Calculated properties

Ge (germanium) by AM05 -> TO phonon at Γ 286 cm⁻¹, LO phonon at Γ 286 cm⁻¹ [experiment: zone-centre TO phonon = 9.02 THz (diamond), zone-centre LO phonon = 300.7 cm⁻¹ (TO and LO equal, Raman)]
rocksalt ytterbium monosulfide in Fm-3m, #225 by DFT-HSE06 -> TO phonon at Γ 185 cm⁻¹ [experiment: zone-centre TO phonon = 203 cm⁻¹ (77 K, IR)]
tetragonal bismuth chloride oxide in P4/nmm, #129 by PBE+D3 (remark: the highest polar mode's) -> TO phonon at Γ 465 cm⁻¹
LiF (lithium fluoride) by optB86b-vdW -> TO phonon at Γ 306 cm⁻¹ [experiment: zone-centre TO phonon = 305 cm⁻¹ (rock-salt, far-IR reflectance)]